DFT results

DFT (r2SCAN) run on BZrN2Cl (space group I-4m2) finished: calculated bandgap energy = 2.98 eV